Computed values

Compound, System, Method, Remark, "O 1s core-level binding energy (CLBE, from the surface's pre-adsorption vacuum level, aligned to one measured peak) [eV]", Binding energy offset of the oxygen 1s photoemission peak from the substrate's own peak [eV], "O 1s XPS shift due to initial-state effects, measured from the substrate's own peak [eV]", Final-state contribution to the O 1s core-level shift relative to the substrate peak [eV]
monoclinic HfO2 (-111) surface after fluorination (18.3 × 10¹⁴ F atoms/cm²), "surface O atom (bonded to 3 Hf; 3.1 Å below the adsorbate-free surface's top heavy atom) beside intact adsorbed Si(OEt)4, surface coverage 0.76 nm⁻²", r²SCAN ΔSCF on r²SCAN+rVV10 geometries, "its lab check passed, but had no case like this; the surface is metastable, as it has a lower form; a bond of the surface opens", 537.79, -0.04, -0.05, 0.01
clean β-Ga2O3(010) slab, "surface O atom (bonded to H and 2 Ga; 0.1 Å below the adsorbate-free surface's top heavy atom) beside reacted AsH3 (split into AsH2 (on Ga) and H (on O)), surface coverage 0.73 nm⁻²", r²SCAN ΔSCF on r²SCAN+rVV10 geometries, "its lab check passed, but had no case like this; the surface is metastable, as it has a lower form; other products may be lower", 538.50, 2.16, 1.34, 0.82